{"compound": "WAl", "space_group": "I41/amd", "method": "AM05", "density of states within about 0.4 eV of the Fermi energy [states/eV per atom]": 0.309, "energy per atom referenced to the P4/nmm structure [meV per atom]": 67.03}